DFT results

IrRhZnGe (space group F-43m), (110) face, 8.6-Å-thick slab by PW91 -> D(E) averaged from about 0.2 eV below to about 0.2 eV above EF 0.518 states/eV per atom